DFT results

PBEsol gives hafnium zirconium oxide (HfZr2O6) in No. 5 (uniaxially strained by -1.2% along [100]) an energy relative to the unstrained cell of 0.474 meV/atom and a uniaxial stress, positive in tension of -0.432 GPa.
non-SCC DFTB (tight binding) gives silica in No. 181 (biaxially strained by -1.2% in the (11-20) plane) an energy relative to the unstrained cell of 2.516 meV/atom and a mean in-plane stress, positive in tension of -2.581 GPa.
PET-OMat-S (machine-learned potential) predicts that In5Sb4Bi in Imm2 (-1.5% biaxial strain in the (001) plane) has an energy relative to the unstrained cell of 2.190 meV/atom and a mean in-plane stress, positive in tension of -0.665 GPa.
PBEsol gives a sheet of PbO (+2% uniaxial strain along a shortest lattice vector) an energy relative to the unstrained cell of 1.691 meV/atom and a uniaxial stress, positive in tension of 0.888 N/m.
PBEsol predicts that Cs2SbCl6 in No. 141 (biaxially strained by -1.5% in the (100) plane) has an energy relative to the unstrained cell of 1.078 meV/atom and a mean in-plane stress, positive in tension of -0.332 GPa.
PET-OMat-S (machine-learned potential) gives lithium nickel aluminum oxide (Li2NiAlO4) in No. 12 ((001)-plane biaxial strain: +3%, cell clamped out of plane) an energy relative to the unstrained cell of 13.21 meV/atom and a mean in-plane stress, positive in tension of 7.723 GPa.
PET-OMAD-S (machine-learned potential) gives Cd8SSeTe6 in No. 25 (biaxially strained by +0.5% in the (100) plane) an energy relative to the unstrained cell of 0.313 meV/atom and a mean in-plane stress, positive in tension of 0.327 GPa.
SevenNet-0+D3(BJ) (machine-learned potential) gives a free-standing 2D crystal of cadmium chloride (+2% in-plane uniaxial strain perpendicular to the shortest lattice vector) an energy relative to the unstrained cell of 1.308 meV/atom and a uniaxial stress, positive in tension of 0.482 N/m.
MACE-MPA-0 (machine-learned potential) predicts that galena (lead sulfide) (biaxially strained by +0.75% in the (001) plane) has an energy relative to the unstrained cell of 1.161 meV/atom and a mean in-plane stress, positive in tension of 0.890 GPa.
PET-OMAD-S (machine-learned potential) gives the Hg-In compound HgIn in No. 166 (biaxially strained by -0.75% in the (0001) plane) an energy relative to the unstrained cell of 0.351 meV/atom and a mean in-plane stress, positive in tension of -0.315 GPa.
PET-MAD-S 1.6 (machine-learned potential) gives copper(I) chloride in No. 141 (uniaxially strained by +2.4% along [100]) an energy relative to the unstrained cell of 0.762 meV/atom and a uniaxial stress, positive in tension of 0.470 GPa.
MACE-MPA-0 (machine-learned potential) gives FePtPdNi in Pmmm (-3.6% biaxial strain in the (001) plane) an energy relative to the unstrained cell of 34.63 meV/atom and a mean in-plane stress, positive in tension of -12.61 GPa.
MACE-MPA-0 (machine-learned potential) gives NiAl7 in C2/m (-2.25% biaxial strain in the (001) plane) an energy relative to the unstrained cell of 5.731 meV/atom and a mean in-plane stress, positive in tension of -2.748 GPa.
MEAM (force field) gives the Mn-Fe-Co-Ni compound MnFeCo4Ni2 in No. 156 (biaxially strained by -1% in the (0001) plane) an energy relative to the unstrained cell of 2.536 meV/atom and a mean in-plane stress, positive in tension of -3.695 GPa.
GFN1-xTB (tight binding) gives In3P2As in No. 156 (biaxially strained by +1% in the (0001) plane) an energy relative to the unstrained cell of 1.876 meV/atom and a mean in-plane stress, positive in tension of 1.097 GPa.
PBEsol predicts that SiC3 in P-4m2 (+4.5% biaxial strain in the (001) plane) has an energy relative to the unstrained cell of 55.48 meV/atom and a mean in-plane stress, positive in tension of 23.50 GPa.
PBE0 predicts that tungsten molybdenum silicide (W2MoSi6) in No. 21 (biaxially strained by -1% in the (001) plane) (remark: doubtful: it includes the strain energy of another functional's geometry) has an energy relative to the unstrained cell of 2.441 meV/atom.
rigid-ion Morse (force field) gives karrooite (magnesium dititanate) (biaxially strained by +1% in the (001) plane) an energy relative to the unstrained cell of 2.443 meV/atom and a mean in-plane stress, positive in tension of 3.311 GPa.
SevenNet-l3i5 (machine-learned potential) gives indium gallium aluminum oxide (InGa2AlO6) in No. 8 (uniaxially strained by +1% along [010]) an energy relative to the unstrained cell of 0.822 meV/atom and a uniaxial stress, positive in tension of 2.287 GPa.
PBEsol gives barium strontium titanium oxide (Ba2SrTi3O9) in No. 65 (biaxially strained by +3% in the (001) plane) an energy relative to the unstrained cell of 22.41 meV/atom and a mean in-plane stress, positive in tension of 9.283 GPa.
SevenNet-l3i5 (machine-learned potential) gives beryllium cobalt oxide (BeCo2O3) in No. 44 ((001)-plane biaxial strain: -3%, cell clamped out of plane) an energy relative to the unstrained cell of 16.14 meV/atom and a mean in-plane stress, positive in tension of -8.415 GPa.
PBE gives ordered Ga0.5Al0.5N in No. 156 (biaxially strained by +1% in the (0001) plane) an energy relative to the unstrained cell of 2.817 meV/atom and a mean in-plane stress, positive in tension of 4.098 GPa.
PBEsol gives a free-standing 2D crystal of molybdenum diselenide (in-plane strain: -1.5%, biaxial) an energy relative to the unstrained cell of 6.907 meV/atom and a mean in-plane stress, positive in tension of -2.302 N/m.
CHGNet 0.3.0 (machine-learned potential) gives Ba2LaCu3O7 in Pmmm (-0.8% biaxial strain in the (001) plane) an energy relative to the unstrained cell of 1.110 meV/atom and a mean in-plane stress, positive in tension of -1.577 GPa.
PET-OMat-S (machine-learned potential) gives Sr2TiNbO6 in P4/mmm (-2% biaxial strain in the (001) plane) an energy relative to the unstrained cell of 12.42 meV/atom and a mean in-plane stress, positive in tension of -8.033 GPa.
PET-OMAD-S (machine-learned potential) predicts that the Ag-Zn-Sn compound Ag6ZnSn in No. 25 (biaxially strained by -1.2% in the (100) plane) has an energy relative to the unstrained cell of 2.578 meV/atom and a mean in-plane stress, positive in tension of -2.099 GPa.
PBEsol gives stannite Cu2HgSiTe4 (biaxially strained by -2.4% in the (001) plane) an energy relative to the unstrained cell of 6.582 meV/atom and a mean in-plane stress, positive in tension of -1.621 GPa.
SevenNet-0 (machine-learned potential) gives Nb4C3Si in P63/mmc (-3% uniaxial strain along [0001], other dimensions held) an energy relative to the unstrained cell of 12.32 meV/atom and a uniaxial stress, positive in tension of -11.38 GPa.
PBE predicts that niobium arsenide in No. 109 (uniaxially strained by +1.5% along [100]) has an energy relative to the unstrained cell of 2.030 meV/atom and a uniaxial stress, positive in tension of 2.505 GPa.
PBEsol gives yttrium scandium indium nitride (Y2Sc2InN5) in No. 139 (biaxially strained by -1.6% in the (001) plane) an energy relative to the unstrained cell of 8.164 meV/atom and a mean in-plane stress, positive in tension of -6.507 GPa.
MEAM (force field) predicts that aluminum nitride (uniaxially strained by +1% along [11-20]) has an energy relative to the unstrained cell of 0.553 meV/atom and a uniaxial stress, positive in tension of 1.502 GPa.
RPBE gives silver sulfide in No. 63 (biaxially strained by -1% in the (001) plane) an energy relative to the unstrained cell of 0.735 meV/atom and a mean in-plane stress, positive in tension of -0.721 GPa.